First-principles data

## Zr2SSe3 (P3m1)
rev-vdW-DF2 results
remark: doubtful: the gap is so narrow that the bands may be inverted
electron effective mass: 0.47 m₀

## Ga4TeSe3 (P3m1), +2.4% uniaxial strain along [11-20], other dimensions held
PBE+rVV10L results
remark: doubtful: the gap is so narrow that the bands may be inverted
electron effective mass: 0.06 m₀

## orthorhombic zinc silicon nitride
DFT-LDA results
electron effective mass: 0.39 m₀

## GaAl4P5 (Imm2), under uniaxial strain of -1% in the [010] direction
r2SCAN meta-GGA results
remark: doubtful
electron effective mass: 0.33 m₀

## MgZn3O4 (P3m1), -0.75% biaxial strain in the (10-10) plane
DFT (PBE) results
electron effective mass: 0.20 m₀

## InScN2 (P3m1), under uniaxial strain of +2% in the [1-100] direction
DFT (PBE) results
electron effective mass: 0.20 m₀

## molybdenum sulfide selenide (P-3m1), (0001) biaxial strain, ε = +1.6%
GFN1-xTB (tight binding) results
remark: doubtful: it relaxed to a cell whose proportions differ from the given one's by over 8%
electron effective mass: 0.79 m₀

## cubic hafnium oxide, pressurized to 6 GPa
DFT-LDA results
electron effective mass: 0.78 m₀

## LiAgP2S6 (C2)
GLLB-SC results
electron effective mass: 1.83 m₀

## GaBP2 (R3m)
DFT (PBEsol) results
electron effective mass: 0.31 m₀

## sodium gallate (R-3m)
GLLB-SC results
electron effective mass: 0.39 m₀

## BAlN2 (P-4m2), -0.5% biaxial strain in the (001) plane
DFT (PBEsol) results
electron effective mass: 0.43 m₀

## YGe2TaO6 (Fm-3m)
mBJ results
electron effective mass: 0.37 m₀

## SiGeO4 (P2_1)
DFT (PBE) results
electron effective mass: 0.54 m₀

## SnGeSi2O8 (Pm)
DFT (PBE) results
electron effective mass: 0.31 m₀

## molybdenum disulfide, ultrathin sheet, uniaxial strain ε_xx = -0.5%, x ∥ shortest lattice vector
DFT (PBEsol) results
electron effective mass: 0.45 m₀

## cubic perovskite barium titanate, +1% strain along [110], no Poisson relaxation
GLLB-SC results
electron effective mass: 0.77 m₀
measured: BaTiO3 (P4mm): electron mass 6.5 m_e (n-type)

## β-lithium phosphate, +2.4% strain along [001], no Poisson relaxation
rSCAN results
electron effective mass: 0.60 m₀

## HgAsNI2 (Amm2)
r2SCAN meta-GGA results
electron effective mass: 0.83 m₀

## PbSnMgS3 (I4mm)
DFT (PBEsol) results
remark: doubtful
electron effective mass: 0.16 m₀

## cubic perovskite calcium stannate (Pm-3m)
MS2 results
electron effective mass: 0.23 m₀

## Ge2As2Te5 (P-3m1), (0001) biaxial strain, ε = -1.6%
rSCAN results
remark: doubtful: the gap is so narrow that the bands may be inverted
electron effective mass: 0.15 m₀

## CdZn5O6 (Cm), +1% uniaxial strain along [100]
DFT (PBE) results
electron effective mass: 0.09 m₀

## alpha-cristobalite silica, +1.12% shear, axes [110] and [001]
DFT (PBEsol) results
electron effective mass: 0.54 m₀
measured: SiO2 (amorphous): electron mass 0.5 m_e (film, tunnelling effective mass, thermally grown thin oxide, Fowler-Nordheim tunnelling)